Simulation summary

When LiAgPbMnCl6 [R3] is calculated with r2SCAN+rVV10, the formation energy per atom is -1.46 eV atom⁻¹.
We ran GGA-PBEsol on a (101)-oriented Co1 Cu1 Ni4 surface [P4/mmm] (t_film = 7.2 Å) and found that its WF is 4.68 eV.
We ran optB86b-vdW on a Na dopant on a Nb site (NaNb) in N5 Nb4 [I4/m] (with 25% sodium) and found that its density of states N(E) averaged over approximately E_F ± 0.4 eV is 0.204 states/eV per atom.
When a (0001)-oriented Bi2 Mg3 surface [R-3c] (t_film = 8.6 Å) is calculated with MS-PBEl, the CBM depth below vacuum is 3.32 eV.
When a neutral Nb-on-Ti antisite (site 1 of 3) in Ti3Ta2NbRu6 [P4mm] (24-atom cell) is calculated with TM, the density of states N(E) averaged over approximately E_F ± 0.4 eV is 1.103 states/eV per atom.
We ran HSE12 on a (10-10)-oriented Ca1 Pd2 Sn1 surface [P63/mmc] (t_film = 3.9 Å) and found that its computed E_gap is 0.00 eV.
When Ba4 Cu1 Ge4 Mg1 O14 [P-4] is calculated with vdW-DF2, the total magnetic moment per atom is 0.04 μ_B/atom.
We ran GGA-PBEsol on a (11-20)-oriented F6 Mg2 Pb1 surface [P-31m] (t_film = 10.6 Å) and found that its computed E_gap is 5.19 eV.
We ran r2SCAN+SOC on a neutral Al-on-Rh antisite in Hf2RhAl3 [R-3m] (24-atom cell, from the pure elements) and found that its energy of formation is 1.40 eV.
We ran HISS on the (001) surface of HgP2 [P43212] (9.8 Å film) (remark: doubtful: it includes the strain energy of another functional's geometry) and found that its surface energy per unit area is 0.41 J m⁻².
When a neutral S vacancy (site 6 of 6) in TaMoS3Se [P3m1] (36-atom cell, from the pure elements) is calculated with PET-OMAD-S (machine-learned potential) (remark: doubtful: it includes the strain energy of another functional's geometry), the energy of formation is 3.35 eV.
We ran r²SCAN on Cd substituting for Sn (site 2 of 3) in Mg4Pd2Sn5 [P2/m] (1 in 15) (remark: doubtful) and found that its energy of substitution is -0.20 eV.